Relaxed structures from a DFT study of Cl on S's site at the Zn core of the 30° Shockley partial in ZnS (F-43m)

They can include metastable forms and reference structures, such as a clean host or a free molecule. Learned potentials proposed many of the starting structures, and made any amorphous part.

The defect in the dipole's cell (ClS287Zn288, charge +1), relaxed in r2SCAN:
576
Lattice="20.4859 -18.6917 0.9476 19.2474 18.6917 -1.1336 0 0 15.2456" pbc="T T T"
Zn 12.672 9.66 -0.455
Zn 25.902 9.775 -0.529
S 12.697 12.024 -0.454
S 25.897 12.078 -0.489
S 21.554 5.835 -0.364
Zn 17.106 6.576 -0.362
Zn 23.726 6.652 -0.423
S 17.102 8.917 -0.397
S 23.714 8.963 -0.443
Zn 19.301 9.708 -0.394
S 19.317 12.042 -0.376
Zn 14.918 12.786 -0.386
Zn 21.52 12.847 -0.404
Zn 21.598 3.515 -0.271
S 21.553 15.175 -0.339
Zn 17.188 15.93 -0.301
S 24.009 -0.423 -0.078
Zn 19.6 0.386 -0.088
Zn 12.991 0.325 -0.019
S 22.007 -3.509 0.098
Zn 24.192 -2.767 0.146
Zn 17.556 -2.73 0.095
Zn 26.047 0.509 0.121
S 26.527 -6.604 0.243
S 15.392 -3.519 0.168
Zn 28.752 -5.899 0.339
S 28.778 -3.489 0.277
S 13.265 -6.653 0.355
Zn 11.035 -2.73 0.39
Zn 8.857 -5.832 0.553
S 35.446 -3.555 0.629
S 8.84 -3.539 0.639
Zn 31.03 -2.793 0.55
Zn 4.519 -2.705 0.742
S 4.582 -0.374 0.849
S 31.184 -0.414 0.808
S 37.773 -0.419 0.757
Zn 35.613 0.378 0.804
Zn 2.424 0.409 0.914
Zn 9.137 0.304 0.964
S 35.741 2.706 0.979
Zn 4.835 3.51 1.095
Zn 31.479 3.609 1.113
S 9.326 2.672 1.223
S 31.447 5.896 1.18
Zn 29.279 0.632 1.333
Zn 7.122 6.578 1.257
S 29.258 2.87 1.351
S 11.562 5.754 1.419
Zn 27.022 6.7 1.355
S 27.013 8.995 1.365
Zn 24.813 12.875 1.428
Zn 11.573 3.364 1.466
S 24.855 5.862 1.475
Zn 13.766 6.534 1.497
Zn 20.426 6.611 1.541
S 13.779 8.896 1.458
S 20.414 8.938 1.51
Zn 15.986 9.674 1.506
Zn 22.605 9.745 1.469
S 16.011 12.022 1.52
S 22.611 12.065 1.494
Zn 18.222 12.812 1.534
S 16.119 2.703 1.609
S 22.738 2.712 1.633
Zn 18.295 3.485 1.636
Zn 24.873 3.561 1.562
S 18.242 5.819 1.55
S 18.264 15.151 1.598
Zn 20.48 15.96 1.576
S 20.726 -0.407 1.833
S 27.346 -0.397 1.84
Zn 16.31 0.371 1.821
Zn 22.872 0.391 1.828
S 14.168 -0.415 1.889
S 23.082 -15.946 2.026
S 18.687 -3.511 2.008
Zn 20.862 -2.739 1.993
Zn 18.709 -15.177 2.057
S 18.76 -12.847 2.127
S 25.373 -12.832 2.12
Zn 20.971 -12.059 2.102
S 20.985 -9.721 2.122
Zn 23.19 -8.956 2.131
S 16.555 -6.62 2.149
S 23.185 -6.608 2.097
Zn 25.388 -5.87 2.141
Zn 18.74 -5.839 2.093
S 25.357 -3.502 2.055
Zn 27.557 -2.79 2.123
Zn 14.259 -2.731 2.07
Zn 14.415 -12.038 2.211
S 14.391 -9.734 2.248
S 27.623 -9.745 2.199
Zn 16.585 -8.938 2.166
Zn 29.843 -9.015 2.295
S 29.861 -6.636 2.255
Zn 12.159 -5.866 2.269
S 12.125 -3.582 2.258
Zn 9.972 -8.926 2.391
S 9.955 -6.63 2.441
Zn 32.087 -5.905 2.397
S 32.122 -3.536 2.46
Zn 34.368 -2.783 2.54
S 5.58 -3.504 2.634
Zn 7.796 -2.692 2.565
S 7.834 -0.388 2.749
S 34.488 -0.433 2.697
Zn 32.367 0.424 2.741
Zn 38.883 0.39 2.672
S 1.317 -0.393 2.812
Zn 5.706 0.405 2.76
Zn 34.703 3.523 2.897
S 5.929 2.745 3.002
S 32.483 2.731 2.999
Zn 8.202 3.428 3.114
Zn 30.353 6.686 3.102
S 8.22 5.803 3.171
S 28.143 5.928 3.246
Zn 28.117 3.649 3.269
Zn 10.448 6.528 3.31
S 10.46 8.905 3.265
Zn 25.902 9.774 3.281
S 25.897 12.077 3.321
S 12.765 2.663 3.414
S 14.911 5.798 3.414
S 21.556 5.832 3.445
Zn 17.106 6.576 3.449
Zn 23.728 6.647 3.385
S 17.102 8.917 3.414
S 23.715 8.96 3.366
Zn 12.672 9.661 3.357
Zn 19.301 9.709 3.417
S 12.698 12.025 3.359
S 19.317 12.042 3.436
Zn 14.918 12.787 3.426
Zn 21.52 12.848 3.406
S 26.01 2.741 3.459
Zn 14.95 3.448 3.493
Zn 21.605 3.509 3.532
S 21.553 15.175 3.472
Zn 17.188 15.931 3.511
S 19.442 2.711 3.553
S 10.931 -0.541 3.695
S 17.445 -0.404 3.743
S 24.029 -0.408 3.737
Zn 19.6 0.385 3.727
Zn 26.15 0.441 3.728
Zn 12.991 0.324 3.791
Zn 21.998 -15.171 3.935
S 22.006 -3.507 3.909
Zn 17.555 -2.73 3.906
Zn 24.19 -2.75 3.941
S 19.777 -15.967 3.956
S 22.06 -12.832 4.004
Zn 17.684 -12.054 4.04
Zn 24.28 -12.066 4.025
S 24.302 -9.714 4.04
Zn 19.881 -8.947 4.029
S 19.862 -6.614 4
Zn 22.054 -5.849 3.996
S 15.391 -3.519 3.98
S 28.756 -3.457 4.048
S 15.478 -12.853 4.105
S 17.682 -9.729 4.067
Zn 26.519 -8.973 4.097
S 26.528 -6.603 4.055
Zn 28.74 -5.854 4.134
Zn 15.439 -5.833 4.057
Zn 13.29 -8.951 4.163
S 13.265 -6.652 4.167
Zn 11.035 -2.73 4.201
S 11.08 -9.71 4.282
Zn 8.857 -5.832 4.364
S 35.447 -3.555 4.442
Zn 31.001 -2.788 4.359
S 8.84 -3.54 4.45
Zn 4.519 -2.705 4.553
S 31.182 -0.408 4.617
S 37.773 -0.419 4.569
Zn 35.613 0.378 4.614
S 4.582 -0.374 4.661
Zn 2.424 0.409 4.726
Zn 9.137 0.305 4.775
S 35.745 2.706 4.792
Zn 4.835 3.511 4.907
Zn 31.477 3.608 4.921
S 9.326 2.672 5.034
S 31.448 5.896 4.991
Zn 29.268 0.632 5.129
Zn 7.122 6.58 5.069
S 29.257 2.873 5.155
S 11.563 5.753 5.231
Zn 27.02 6.703 5.161
S 27.013 8.998 5.176
Zn 24.813 12.876 5.238
Zn 11.573 3.363 5.278
S 24.855 5.862 5.284
Zn 13.766 6.534 5.309
Zn 20.427 6.61 5.348
S 13.78 8.896 5.269
S 20.414 8.938 5.32
Zn 15.987 9.673 5.318
Zn 22.604 9.747 5.275
S 16.013 12.021 5.331
S 22.611 12.067 5.304
Zn 18.223 12.812 5.346
S 16.119 2.703 5.42
S 22.738 2.716 5.445
Zn 18.296 3.485 5.444
Zn 24.878 3.554 5.355
S 18.242 5.819 5.361
S 18.265 15.151 5.41
Zn 20.48 15.96 5.388
S 20.735 -0.403 5.644
S 27.339 -0.395 5.633
Zn 16.308 0.371 5.632
Zn 22.888 0.396 5.624
S 14.167 -0.415 5.7
S 23.082 -15.945 5.837
S 18.688 -3.509 5.819
Zn 20.863 -2.735 5.801
Zn 18.712 -15.176 5.869
S 18.762 -12.846 5.939
S 25.374 -12.831 5.932
Zn 20.972 -12.058 5.913
S 20.986 -9.72 5.933
Zn 23.192 -8.954 5.941
S 23.186 -6.605 5.907
Zn 25.388 -5.859 5.947
Zn 18.741 -5.838 5.904
S 25.36 -3.496 5.858
Zn 27.567 -2.773 5.913
Zn 14.259 -2.731 5.882
Zn 14.416 -12.037 6.021
S 27.624 -9.743 6.01
Zn 16.586 -8.937 5.977
S 16.556 -6.619 5.96
S 14.392 -9.733 6.059
Zn 29.84 -9.002 6.102
S 29.854 -6.621 6.054
Zn 12.159 -5.865 6.08
S 12.125 -3.582 6.07
Zn 9.972 -8.925 6.201
Zn 32.081 -5.9 6.205
S 9.955 -6.629 6.253
S 32.115 -3.531 6.265
Zn 34.362 -2.782 6.348
S 5.58 -3.503 6.445
Zn 7.796 -2.692 6.376
S 34.485 -0.432 6.508
Zn 32.364 0.424 6.542
Zn 38.883 0.39 6.483
S 1.317 -0.393 6.623
S 7.835 -0.387 6.561
Zn 5.706 0.406 6.571
Zn 34.704 3.523 6.707
S 5.93 2.746 6.813
S 32.483 2.731 6.809
Zn 8.202 3.429 6.925
Zn 30.354 6.689 6.91
S 8.221 5.804 6.982
Zn 28.115 3.657 7.06
S 28.143 5.935 7.055
Zn 10.448 6.53 7.119
S 10.458 8.908 7.071
Zn 25.902 9.778 7.09
S 25.898 12.081 7.132
S 12.766 2.664 7.226
S 14.912 5.798 7.226
Zn 23.723 6.659 7.183
S 17.104 8.917 7.226
S 23.713 8.969 7.175
Zn 12.672 9.662 7.166
Zn 19.302 9.708 7.228
S 12.697 12.026 7.165
S 19.318 12.042 7.247
Zn 14.918 12.787 7.236
Zn 21.522 12.847 7.218
S 26.008 2.752 7.269
Zn 14.951 3.448 7.304
Zn 21.602 3.513 7.335
S 21.555 5.835 7.255
Zn 17.107 6.576 7.26
S 21.554 15.175 7.284
Zn 17.187 15.931 7.321
S 19.44 2.713 7.363
S 10.932 -0.54 7.506
Zn 19.597 0.387 7.528
Zn 26.15 0.449 7.468
S 17.443 -0.404 7.553
S 24.031 -0.403 7.551
Zn 12.992 0.325 7.603
Zn 21.999 -15.171 7.747
S 22.008 -3.505 7.719
Zn 17.557 -2.73 7.718
Zn 24.192 -2.747 7.734
S 19.778 -15.967 7.769
S 22.061 -12.831 7.816
Zn 24.28 -12.065 7.836
Zn 19.881 -8.946 7.839
S 19.863 -6.613 7.812
Zn 22.055 -5.847 7.804
S 15.392 -3.518 7.792
S 15.479 -12.852 7.916
Zn 17.685 -12.053 7.851
S 17.683 -9.729 7.878
S 24.302 -9.713 7.851
Zn 26.519 -8.971 7.906
S 26.527 -6.601 7.863
Zn 28.738 -5.851 7.938
Zn 15.44 -5.833 7.868
S 28.752 -3.451 7.858
Zn 13.291 -8.95 7.974
S 13.266 -6.651 7.978
Zn 11.035 -2.729 8.012
S 11.081 -9.708 8.093
Zn 8.858 -5.83 8.175
Zn 30.997 -2.791 8.164
S 35.445 -3.555 8.25
S 8.841 -3.538 8.262
Zn 4.519 -2.705 8.364
S 31.179 -0.408 8.426
S 37.772 -0.418 8.38
Zn 35.611 0.378 8.423
S 4.582 -0.374 8.472
Zn 2.424 0.409 8.537
Zn 9.138 0.305 8.586
S 35.743 2.706 8.605
Zn 4.835 3.511 8.718
Zn 31.484 3.611 8.728
S 9.326 2.673 8.846
S 31.449 5.899 8.801
Zn 29.273 0.648 8.919
Zn 7.122 6.58 8.88
S 29.257 2.884 8.954
S 11.563 5.755 9.041
Zn 27.023 6.713 8.966
S 27.014 9.006 8.987
Zn 11.573 3.364 9.089
Zn 24.857 3.598 9.132
S 24.849 5.892 9.089
Zn 13.766 6.535 9.12
S 13.78 8.897 9.079
S 20.415 8.939 9.133
Zn 15.987 9.673 9.128
Zn 22.606 9.746 9.09
S 16.012 12.022 9.142
S 22.612 12.066 9.117
Zn 24.814 12.876 9.05
S 16.12 2.704 9.232
S 18.244 5.82 9.173
Zn 20.428 6.612 9.159
Zn 18.223 12.812 9.156
S 18.264 15.15 9.22
Zn 20.48 15.96 9.199
S 22.734 2.721 9.253
Zn 18.296 3.486 9.255
S 27.349 -0.394 9.437
Zn 16.31 0.372 9.444
Zn 22.859 0.398 9.416
S 14.169 -0.414 9.512
S 20.721 -0.406 9.453
S 23.082 -15.945 9.649
S 18.69 -3.51 9.632
Zn 20.866 -2.739 9.612
Zn 18.71 -15.176 9.681
S 25.374 -12.831 9.743
Zn 20.971 -12.058 9.725
S 20.985 -9.72 9.745
S 23.185 -6.605 9.718
Zn 18.742 -5.838 9.714
S 25.357 -3.499 9.662
Zn 27.555 -2.787 9.719
Zn 14.26 -2.73 9.694
S 18.761 -12.846 9.751
Zn 14.417 -12.036 9.831
S 27.623 -9.742 9.821
Zn 23.191 -8.955 9.752
Zn 16.587 -8.937 9.788
S 16.557 -6.619 9.771
Zn 25.388 -5.868 9.754
S 14.393 -9.732 9.87
Zn 29.841 -9.007 9.91
S 29.856 -6.624 9.857
Zn 12.161 -5.864 9.891
S 12.126 -3.58 9.882
Zn 9.974 -8.921 10.011
Zn 32.086 -5.906 10.013
S 9.956 -6.626 10.064
S 32.116 -3.535 10.07
Zn 34.365 -2.784 10.158
Zn 7.796 -2.691 10.188
S 5.581 -3.503 10.257
S 34.485 -0.434 10.319
Zn 32.366 0.421 10.344
Zn 38.882 0.39 10.294
S 1.316 -0.394 10.434
S 7.835 -0.387 10.372
Zn 5.706 0.406 10.383
Zn 34.7 3.521 10.519
S 5.93 2.746 10.624
S 32.474 2.726 10.622
Zn 8.202 3.429 10.736
Zn 30.359 6.696 10.719
Zn 28.135 3.679 10.85
S 8.221 5.804 10.793
S 28.145 5.95 10.865
Zn 10.448 6.53 10.93
S 10.458 8.908 10.882
Zn 25.903 9.777 10.905
S 25.898 12.08 10.945
Zn 25.968 0.594 10.967
S 12.766 2.665 11.037
S 14.912 5.799 11.037
Zn 23.727 6.654 11.008
S 17.103 8.917 11.037
S 23.715 8.965 10.992
Zn 12.672 9.661 10.977
Zn 19.302 9.708 11.04
S 12.696 12.025 10.977
Zn 14.918 12.786 11.047
Zn 21.521 12.847 11.03
S 25.996 2.837 11.066
Zn 14.951 3.449 11.116
Zn 21.599 3.518 11.146
S 21.556 5.837 11.069
Zn 17.107 6.576 11.071
S 19.317 12.042 11.059
S 21.553 15.175 11.095
Zn 17.188 15.93 11.132
S 19.44 2.713 11.176
S 10.932 -0.54 11.318
Zn 19.599 0.388 11.348
S 17.445 -0.403 11.366
S 24.009 -0.409 11.363
Zn 12.991 0.325 11.415
S 22.016 -3.501 11.534
Zn 24.205 -2.761 11.538
Zn 17.557 -2.729 11.529
S 19.778 -15.967 11.58
Zn 21.998 -15.171 11.558
S 22.06 -12.831 11.627
Zn 24.28 -12.066 11.648
S 19.864 -6.612 11.623
Zn 22.055 -5.847 11.615
S 15.393 -3.518 11.603
S 15.476 -12.854 11.728
Zn 17.683 -12.054 11.663
S 17.682 -9.729 11.69
S 24.302 -9.713 11.662
Zn 26.519 -8.975 11.718
Zn 19.881 -8.946 11.651
S 26.526 -6.6 11.677
Zn 28.746 -5.879 11.743
Zn 15.441 -5.832 11.679
S 28.757 -3.456 11.665
Zn 13.293 -8.948 11.785
S 13.267 -6.65 11.79
Zn 11.035 -2.729 11.824
S 11.083 -9.703 11.904
Zn 8.858 -5.831 11.987
Zn 31.012 -2.823 11.98
S 35.446 -3.555 12.061
S 8.84 -3.538 12.073
Zn 4.519 -2.705 12.176
S 31.194 -0.436 12.241
S 37.772 -0.419 12.191
Zn 35.612 0.379 12.235
S 4.582 -0.374 12.283
Zn 2.424 0.409 12.348
Zn 9.137 0.305 12.398
S 35.742 2.706 12.415
Zn 4.835 3.51 12.529
Zn 31.473 3.609 12.54
S 31.442 5.895 12.612
Zn 29.343 0.684 12.667
S 9.326 2.673 12.657
Zn 7.122 6.578 12.691
S 29.224 2.888 12.77
Zn 27.022 6.704 12.788
S 27.013 8.998 12.801
Zn 11.573 3.364 12.901
S 11.563 5.755 12.853
S 24.854 5.869 12.914
Zn 13.766 6.535 12.931
S 13.779 8.897 12.891
S 20.415 8.939 12.945
Zn 15.986 9.673 12.94
Zn 22.605 9.746 12.903
S 22.612 12.066 12.928
Zn 24.813 12.875 12.862
S 16.12 2.704 13.043
Zn 24.853 3.568 12.997
S 18.243 5.82 12.984
Zn 20.427 6.612 12.974
S 16.011 12.022 12.953
Zn 18.222 12.812 12.968
S 18.264 15.15 13.032
Zn 20.48 15.959 13.01
S 22.727 2.725 13.069
Zn 18.296 3.486 13.068
S 14.168 -0.414 13.324
S 20.735 -0.403 13.266
Cl 27.398 -0.38 13.297
Zn 16.309 0.372 13.256
Zn 22.876 0.418 13.253
S 18.691 -3.509 13.442
Zn 20.866 -2.735 13.425
S 23.082 -15.946 13.46
Zn 18.709 -15.176 13.492
Zn 20.971 -12.059 13.536
S 23.182 -6.606 13.531
Zn 18.741 -5.838 13.527
S 25.359 -3.49 13.488
Zn 14.259 -2.73 13.505
S 18.76 -12.846 13.562
S 25.373 -12.832 13.554
Zn 14.414 -12.039 13.643
S 20.985 -9.72 13.556
S 27.623 -9.744 13.632
Zn 23.191 -8.957 13.564
Zn 16.585 -8.938 13.6
S 16.557 -6.62 13.583
Zn 25.381 -5.878 13.572
Zn 27.598 -3.07 13.589
S 14.391 -9.735 13.682
Zn 29.841 -9.01 13.723
S 29.854 -6.625 13.675
Zn 12.16 -5.865 13.703
S 12.125 -3.581 13.693
Zn 9.973 -8.924 13.825
Zn 32.086 -5.912 13.829
S 9.955 -6.628 13.876
S 32.122 -3.54 13.889
Zn 34.371 -2.784 13.97
Zn 7.796 -2.692 14
S 5.58 -3.504 14.069
S 34.487 -0.434 14.13
Zn 38.883 0.39 14.105
S 1.317 -0.394 14.246
S 7.835 -0.387 14.184
Zn 5.706 0.405 14.194
Zn 32.372 0.425 14.185
Zn 34.699 3.522 14.329
S 5.93 2.745 14.436
S 32.471 2.731 14.429
Zn 8.202 3.428 14.548
Zn 30.354 6.686 14.536
S 8.22 5.803 14.605
Zn 28.119 3.652 14.722
S 28.142 5.926 14.681
Zn 10.448 6.529 14.742
S 10.458 8.907 14.695
S 12.765 2.664 14.848
S 14.911 5.798 14.849
S 26.009 2.742 14.892
Zn 14.95 3.448 14.928
S 19.439 2.712 14.988
S 10.932 -0.541 15.13
S 17.446 -0.404 15.176
S 19.777 -15.967 15.391
Zn 21.998 -15.172 15.369
S 22.06 -12.832 15.438
S 19.861 -6.615 15.435
Zn 22.052 -5.852 15.433
S 15.475 -12.854 15.539
Zn 17.683 -12.055 15.474
Zn 24.279 -12.067 15.459
S 17.681 -9.73 15.501
S 24.301 -9.715 15.474
Zn 26.518 -8.978 15.531
Zn 19.88 -8.948 15.463
Zn 15.439 -5.834 15.491
Zn 13.29 -8.952 15.597
S 11.079 -9.711 15.716
